cobalt monoselenide (CoSe), ultrathin sheet, bilayer, parallel stacking, Se above a hollow site
functional: HSE06
density of electronic states g(E) within roughly 0.2 eV on either side of the Fermi level: 0.532 states/eV per atom